Computed values

At the rev-vdW-DF2//r2SCAN+rVV10 level, the reaction AlCl2* + F* + SiCl4(g) → AlCl3* + SiFCl3(g) at a top Al atom (originally bonded to 6 F) on six-coordinate site of α-AlF3(01-12) (simulation cell with a 1.92 nm² cross-section parallel to the surface) (remark: not checked against measurements; a state may be metastable) shows a ΔE_rxn for the ligand-uptake step of 0.68 eV.